crystal  symmetry  system  theory  remark  result
4H-SiC  -  selenium at the carbon position (SeC), 4H polytype, hexagonal (h) C site, neutral, 1e20 defects/cm³  HSE06 (partly with r2SCAN force constants) + T-matrix and Boltzmann transport  the same calculation in r2SCAN missed its lab check; from a small supercell, whose images affect the defect strongly  avg. phonon-defect relaxation rate 1/τ_def (f = 2 THz) 0.65 ns⁻¹; avg. phonon-defect relaxation rate 1/τ_def (f = 3 THz) 4.9 ns⁻¹; avg. phonon-defect relaxation rate 1/τ_def (f = 4 THz) 34 ns⁻¹; avg. phonon-defect relaxation rate 1/τ_def (f = 6 THz) 280 ns⁻¹; avg. phonon-defect relaxation rate 1/τ_def (f = 8 THz) 120 ns⁻¹; avg. phonon-defect relaxation rate 1/τ_def (f = 12 THz) 120 ns⁻¹
wurtzite ZnO  P63mc  Na on Zn's site, charge -1, no free-carrier scattering, 1e20 defects/cm³  HSE06 (partly with r2SCAN force constants) + T-matrix and Boltzmann transport  the same calculation in r2SCAN missed its lab check on dopants that give free carriers; the defect's scattering is probably a little low  avg. phonon-defect relaxation rate 1/τ_def (f = 1.5 THz) 1.5 ns⁻¹; avg. phonon-defect relaxation rate 1/τ_def (f = 2 THz) 4.3 ns⁻¹; avg. phonon-defect relaxation rate 1/τ_def (f = 3 THz) 20 ns⁻¹; avg. phonon-defect relaxation rate 1/τ_def (f = 4 THz) 23 ns⁻¹
ZB InP  -  nickel interstitial (Ni_i), neutral, 1e20 defects/cm³  r2SCAN + T-matrix and Boltzmann transport  this method missed its lab check  avg. phonon-defect relaxation rate 1/τ_def (f = 0.5 THz) 0.049 ns⁻¹; avg. phonon-defect relaxation rate 1/τ_def (f = 1 THz) 4.7 ns⁻¹; avg. phonon-defect relaxation rate 1/τ_def (f = 1.5 THz) 84 ns⁻¹; avg. phonon-defect relaxation rate 1/τ_def (f = 2 THz) 67 ns⁻¹; avg. phonon-defect relaxation rate 1/τ_def (f = 3 THz) 67 ns⁻¹
cubic AlSb  -  silicon at the aluminum position (SiAl), charge +1, no free-carrier scattering, 1e20 defects/cm³  HSE06 (partly with r2SCAN force constants) + T-matrix and Boltzmann transport  the same calculation in r2SCAN missed its lab check on dopants that give free carriers; the defect's scattering is probably a little low  avg. phonon-defect relaxation rate 1/τ_def (f = 0.5 THz) 0.0043 ns⁻¹; avg. phonon-defect relaxation rate 1/τ_def (f = 1 THz) 0.097 ns⁻¹; avg. phonon-defect relaxation rate 1/τ_def (f = 1.5 THz) 1.4 ns⁻¹; avg. phonon-defect relaxation rate 1/τ_def (f = 2 THz) 11 ns⁻¹; avg. phonon-defect relaxation rate 1/τ_def (f = 3 THz) 18 ns⁻¹